{"formula": "amorphous HfO2 with 6.7 OH per nm²", "case": "tetraisopropoxohafnium adsorbed on a full inhibitor layer of aniline (bound by aniline + OH* → C6H6N* + H2O; 4.2 per nm²), 1.19 nm² cell", "xc": "transition-state theory on HSE06-D3(BJ)//r²SCAN+rVV10", "remark": "not checked against measurements; crowded by its periodic images; one patch of a glass that a learned potential made; with estimated vibrations", "Arrhenius activation energy for molecular desorption (250 °C) [eV]": 0.94, "log10(k_des/s⁻¹) for molecular desorption at 150 °C": 8.7, "log10(k_des/s⁻¹) for molecular desorption at 250 °C": 10.9, "log10(k_des/s⁻¹) for molecular desorption at 350 °C": 12.3}